First-principles data

With ωB97M-V without VV10//ωB97X-D3(BJ), we obtain for gaseous dmbd (name: 2,3-dimethyl-1,3-butadiene) a dipole moment of 0.00 D and a mean static electronic polarizability of 11.8 Å³.
With ωB97X-D3(BJ), we obtain for gaseous Hf(NHSi(NH2)3)(N(CH3)2)3 a dipole moment of 2.91 D.
With scalar-relativistic r²SCAN, we obtain for an isolated pair of neutral Se and La atoms (lowest electronic state found, positive if the La end is positive) a dipole moment (0.3 Å apart) of -2.96 D, a dipole moment (0.35 Å apart) of -2.58 D, a dipole moment (0.4 Å apart) of -1.25 D, a dipole moment (0.45 Å apart) of -1.20 D, a dipole moment (0.5 Å apart) of 0.74 D and a dipole moment (0.6 Å apart) of 0.73 D.
Calculations on gaseous HfF2(NMe2)2 (name: bis(dimethylamido)difluorohafnium) with ωB97M-V without VV10//ωB97X-D3(BJ) yield a dipole moment of 2.78 D.
Calculations on gaseous Zr(NH2)3(NMe2) with PBE0-D3(BJ) yield a dipole moment of 0.34 D, a HOMO energy of -6.16 eV, a computed HOMO-LUMO gap of 5.76 eV, a zero-point energy of 404.8 kJ/mol, a standard entropy at 298 K of 468 J/(mol K) and a harmonic wavenumber of the strongest infrared band of 611 cm-1.
Calculations on an isolated pair of neutral Si and Hg atoms (lowest electronic state found, positive if the Hg end is positive) with scalar-relativistic r²SCAN yield a dipole moment (0.6 Å apart) of 1.60 D, a dipole moment (0.7 Å apart) of 2.56 D, a dipole moment (0.8 Å apart) of 3.51 D, a dipole moment (0.9 Å apart) of 1.22 D, a dipole moment (1 Å apart) of -1.06 D and a dipole moment (1.1 Å apart) of -0.32 D.
With PBE0-D3(BJ), we obtain for gaseous [GeEt2]2 a dipole moment of 0.01 D, a HOMO energy of -5.14 eV, a computed HOMO-LUMO gap of 3.63 eV, a zero-point energy of 688.4 kJ/mol, a standard entropy at 298 K of 552 J/(mol K) and a harmonic wavenumber of the strongest infrared band of 3036 cm-1.
Calculations on an isolated pair of neutral Cd and Xe atoms (lowest electronic state found, positive if the Xe end is positive) with scalar-relativistic r²SCAN yield a dipole moment (1.4 Å apart) of 4.37 D, a dipole moment (1.5 Å apart) of 4.56 D, a dipole moment (1.6 Å apart) of 4.70 D, a dipole moment (1.8 Å apart) of 4.83 D, a dipole moment (2 Å apart) of 4.66 D and a dipole moment (2.2 Å apart) of 4.23 D.